orthorhombic Pb₂HfOS₃ (space group Immm)
functional: LAK
hole mass (harmonic mean over directions): 0.349 m_e

IrSbTe (space group Pca21)
functional: DFT-PBEsol
remark: doubtful
hole mass (harmonic mean over directions): 0.281 m_e

monoclinic HgBeZn₂S₂Se₂ (space group P2)
functional: DFT-PBEsol
hole mass (harmonic mean over directions): 0.261 m_e
shear modulus (Hill average): 29.18 GPa
Young's modulus (Hill average): 76.91 GPa
highest zone-centre vibration of the computed cell: 478.6 cm⁻¹
energy of mixing from HgZn3S2Se2 and HgBe3S2Se2 in the Cmm2 structure: 0.486 meV/atom
Poisson's ratio (Hill average): 0.318

monoclinic Li₂AcAlTe₃S (space group Cm)
functional: DFT-r2SCAN
hole mass (harmonic mean over directions): 0.606 m_e
highest zone-centre vibration of the computed cell: 434.0 cm⁻¹

monoclinic Zn₂PbSeS₃ (space group Cm)
functional: DFT-r2SCAN
hole mass (harmonic mean over directions): 0.288 m_e

MgZrIrAl (space group F-43m)
functional: DFT (LDA)
hole mass (harmonic mean over directions): 0.611 m_e
shear modulus (Hill average): 66.55 GPa
Young's modulus (Hill average): 175.1 GPa
elastic constant C11: 202.8 GPa
elastic constant C12: 135.9 GPa

monoclinic LiCu₂VSeS₃ (space group Cm)
functional: DFT-r2SCAN
remark: doubtful
hole mass (harmonic mean over directions): 0.812 m_e

BaTa2Se6 (space group P-31m)
functional: DFT-PBEsol
remark: doubtful
hole mass (harmonic mean over directions): 0.387 m_e

tetragonal Ag₂CdTiTe₄ (space group I-42m)
functional: DFT-PBEsol
remark: doubtful: the gap is so narrow that the bands may be inverted
hole mass (harmonic mean over directions): 0.674 m_e

cubic SrPb₃S₄ (space group Pm-3m)
functional: DFT-r2SCAN
hole mass (harmonic mean over directions): 0.159 m_e
shear modulus (Hill average): 31.44 GPa
Young's modulus (Hill average): 79.63 GPa
highest zone-centre vibration of the computed cell: 214.8 cm⁻¹
energy of mixing from PbS and SrS in the Fm-3m structure: -9.777 meV/atom
Poisson's ratio (Hill average): 0.266

rhombohedral Li₂TeBr₆ (space group R-3)
functional: r²SCAN+rVV10
hole mass (harmonic mean over directions): 1.960 m_e

tetragonal LiAgSO₄ (space group I-4)
functional: DFT (LDA)
remark: doubtful
hole mass (harmonic mean over directions): 8.222 m_e

orthorhombic LaYO₂BrI (space group Imm2)
functional: DFT (LDA)
remark: doubtful
hole mass (harmonic mean over directions): 0.839 m_e

monoclinic Y₂SiGeO₇ (space group P2₁/m)
functional: DFT-r2SCAN
remark: doubtful
hole mass (harmonic mean over directions): 4.277 m_e

Ga7P5As2 (space group R3m)
functional: DFT-r2SCAN
hole mass (harmonic mean over directions): 0.243 m_e

monoclinic PTaO₄ (space group Cm)
functional: DFT-r2SCAN
hole mass (harmonic mean over directions): 1.796 m_e

rhombohedral CsRhTe₂ (space group R-3m)
functional: DFT-PBEsol
hole mass (harmonic mean over directions): 0.239 m_e
shear modulus (Hill average): 24.45 GPa
Young's modulus (Hill average): 62.39 GPa
elastic constant C11: 99.38 GPa
elastic constant C12: 31.78 GPa

RbNaZn2P2 (space group P-3m1)
functional: DFT-PBEsol
hole mass (harmonic mean over directions): 0.191 m_e
shear modulus (Hill average): 29.08 GPa
Young's modulus (Hill average): 70.92 GPa
elastic constant C11: 131.7 GPa
elastic constant C12: 38.57 GPa

hexagonal CsLuO₂ (space group P6₃/mmc)
functional: DFT-PBEsol
hole mass (harmonic mean over directions): 1.081 m_e
shear modulus (Hill average): 48.69 GPa
Young's modulus (Hill average): 124.2 GPa
elastic constant C11: 201.7 GPa
elastic constant C12: 58.32 GPa

triclinic Ag₂ZnSiS₂TeSe (space group P1)
functional: mBJ
hole mass (harmonic mean over directions): 1.058 m_e

monoclinic Ag₂HSeI (space group P2₁/m)
functional: TASK
hole mass (harmonic mean over directions): 0.617 m_e

Zr4Se3S5 (space group Cm)
functional: vdW-DF2
hole mass (harmonic mean over directions): 0.603 m_e

ZnIn2ZrN4 (space group I-4)
functional: DFT-PBEsol
remark: doubtful
hole mass (harmonic mean over directions): 1.696 m_e

CsMgSb (space group P4/nmm)
functional: DFT-PBEsol
hole mass (harmonic mean over directions): 0.487 m_e
shear modulus (Hill average): 12.50 GPa
Young's modulus (Hill average): 30.89 GPa
elastic constant C11: 47.27 GPa
elastic constant C12: 6.43 GPa